Simulation summary

W4GaGeC2 in P-6m2 was studied in HSE06 (remark: doubtful: it includes the strain energy of another functional's geometry), where its formation enthalpy equals 0.1 eV/atom.

Be2CdZnSe4 in P3m1 was studied in HSE06 (remark: doubtful: it includes the strain energy of another functional's geometry), where its formation enthalpy equals -0.8 eV/atom.

Cd4TaNbN6 in C2 was studied in HSE06, where its formation enthalpy equals -0.2 eV/atom.

WMo3N4 in Pmm2 was studied in GGA-PBEsol, where its formation enthalpy equals -0.5 eV/atom.